{"formula": "orthorhombic CuO2Sr", "case": "W substituting for Cu (W(Cu)), 1 of 8 replaced", "xc": "hybrid DFT (HSE06)", "near-Fermi-level density of states (DOS, window half-width ≈ 0.4 eV) [states/eV per atom]": 0.108}
{"formula": "tetragonal CuIn3Pd12", "sg": "P4/mmm", "case": "Hg substituting for In (Hg(In)) (site 1 of 2), 1 of 6 replaced", "xc": "r2SCAN+D3(BJ)-ATM+SOC", "near-Fermi-level density of states (DOS, window half-width ≈ 0.4 eV) [states/eV per atom]": 0.766}
{"formula": "rhombohedral HfSe6VZr", "sg": "R3", "xc": "r2SCAN+rVV10", "remark": "doubtful: the cells may be in different spin or electronic states, so their differences needn't come from the stated change", "near-Fermi-level density of states (DOS, window half-width ≈ 0.4 eV) [states/eV per atom]": 0.379, "spin polarisation near the Fermi level [%]": 70.09, "largest on-site spin moment [μ_B]": 1.462}
{"formula": "BaCo2Si2", "sg": "I4/mmm", "xc": "DFT-PBEsol", "near-Fermi-level density of states (DOS, window half-width ≈ 0.4 eV) [states/eV per atom]": 0.472}
{"formula": "trigonal CNb10Si6", "sg": "P-31m", "case": "neutral vacancy on the Nb sublattice (V(Nb)) (site 3 of 3), 34-atom host supercell", "xc": "DFT-PBEsol", "near-Fermi-level density of states (DOS, window half-width ≈ 0.4 eV) [states/eV per atom]": 0.472}
{"formula": "tetragonal AgMg6Rh", "sg": "I4/mmm", "case": "neutral vacancy on the Rh sublattice (V(Rh)), 72-atom host supercell", "xc": "DFT-PBEsol", "near-Fermi-level density of states (DOS, window half-width ≈ 0.4 eV) [states/eV per atom]": 0.354}
{"formula": "TaIrRhZn", "sg": "I-4m2", "case": "neutral Ta-on-Zn antisite, 32-atom cell", "xc": "hybrid DFT (HSE06)", "near-Fermi-level density of states (DOS, window half-width ≈ 0.4 eV) [states/eV per atom]": 0.310}
{"formula": "tetragonal AsPdY", "sg": "P4/nmm", "xc": "DFT (r2SCAN)", "near-Fermi-level density of states (DOS, window half-width ≈ 0.4 eV) [states/eV per atom]": 0.102}
{"formula": "tetragonal Al2Co2IrMn2Pt", "sg": "P-4m2", "case": "Ru substituting for Co (Ru(Co)) (site 1 of 2), 1 of 8 replaced", "xc": "DFT-PBEsol", "near-Fermi-level density of states (DOS, window half-width ≈ 0.4 eV) [states/eV per atom]": 0.430, "spin polarisation near the Fermi level [%]": 73.11, "total spin magnetic moment of the cell [μ_B]": 35.03, "largest on-site spin moment [μ_B]": 3.169}
{"formula": "tetragonal Ga2LaSc2", "sg": "I4/mmm", "xc": "hybrid DFT (HSE06)", "near-Fermi-level density of states (DOS, window half-width ≈ 0.4 eV) [states/eV per atom]": 0.615}
{"formula": "SrRhGe3", "sg": "I4mm", "case": "neutral Ge vacancy (4-fold site), 25-atom cell", "xc": "DFT (LDA)", "near-Fermi-level density of states (DOS, window half-width ≈ 0.4 eV) [states/eV per atom]": 0.436}
{"formula": "monoclinic niobium ditelluride", "sg": "C2/m", "xc": "optB88-vdW", "near-Fermi-level density of states (DOS, window half-width ≈ 0.4 eV) [states/eV per atom]": 0.473}
{"formula": "tetragonal Ba2O5Ti2", "sg": "P4/mmm", "xc": "DFT (LDA)", "near-Fermi-level density of states (DOS, window half-width ≈ 0.4 eV) [states/eV per atom]": 0.380}
{"formula": "rhombohedral Ir2La6RhRu", "sg": "R3", "case": "neutral vacancy on the Ir sublattice (V(Ir)) (next to 6 La and 1 Rh), 30-atom host supercell", "xc": "r2SCAN+D3(BJ)-ATM", "near-Fermi-level density of states (DOS, window half-width ≈ 0.4 eV) [states/eV per atom]": 0.595}
{"formula": "ZrPd8", "sg": "Immm", "xc": "DFT (r2SCAN)", "near-Fermi-level density of states (DOS, window half-width ≈ 0.4 eV) [states/eV per atom]": 0.822}
{"formula": "orthorhombic As4GePbZn2", "sg": "Fmm2", "xc": "DFT-PBEsol", "near-Fermi-level density of states (DOS, window half-width ≈ 0.4 eV) [states/eV per atom]": 0.124}
{"formula": "CGaMo2 MAX phase", "case": "As substituting for Ga (As(Ga)), 1 of 8 replaced", "xc": "DFT-PBEsol", "near-Fermi-level density of states (DOS, window half-width ≈ 0.4 eV) [states/eV per atom]": 0.554}
{"formula": "tetragonal PdTi", "sg": "P4/mmm", "case": "In substituting for Pd (In(Pd)), 1 of 16 replaced", "xc": "hybrid DFT (HSE06)", "near-Fermi-level density of states (DOS, window half-width ≈ 0.4 eV) [states/eV per atom]": 0.885}
{"formula": "trigonal S3Se2TeZr3", "sg": "P3m1", "xc": "DFT (LDA)", "near-Fermi-level density of states (DOS, window half-width ≈ 0.4 eV) [states/eV per atom]": 0.236}
{"formula": "tetragonal CoGeLaN", "sg": "P4/nmm", "case": "neutral O at an interstitial site (O(i)), 32-atom host supercell", "xc": "OFR2", "near-Fermi-level density of states (DOS, window half-width ≈ 0.4 eV) [states/eV per atom]": 0.401}
{"formula": "rhombohedral CrFe3Nb2", "sg": "R-3m", "xc": "PBEsol+SOC", "near-Fermi-level density of states (DOS, window half-width ≈ 0.4 eV) [states/eV per atom]": 1.355}
{"formula": "monoclinic Ga3Hf3Zn", "sg": "C2/m", "case": "Cd substituting for Ga (Cd(Ga)) (next to 1 Ga, 5 Hf and 3 Zn), 1 of 18 replaced", "xc": "DFT-PBEsol", "near-Fermi-level density of states (DOS, window half-width ≈ 0.4 eV) [states/eV per atom]": 0.507}
{"formula": "orthorhombic La2PdSi3", "sg": "Fmmm", "xc": "SCAN+rVV10", "near-Fermi-level density of states (DOS, window half-width ≈ 0.4 eV) [states/eV per atom]": 0.427}
{"formula": "tetragonal MnPt9Zr2", "sg": "P4/mmm", "case": "neutral N at an interstitial site (N(i)), 24-atom host supercell", "xc": "DFT-PBEsol", "near-Fermi-level density of states (DOS, window half-width ≈ 0.4 eV) [states/eV per atom]": 0.439, "spin polarisation near the Fermi level [%]": 2.07, "total spin magnetic moment of the cell [μ_B]": 8.636}